hybrid DFT (HSE06) gives GaHfMn (space group #107) a VRH shear modulus G of 80.71 GPa, a Young's modulus (Voigt–Reuss–Hill average) of 204.8 GPa, a C11 of 282.6 GPa, a C12 of 86.48 GPa, a C13 of 115.5 GPa and a C33 of 164.0 GPa.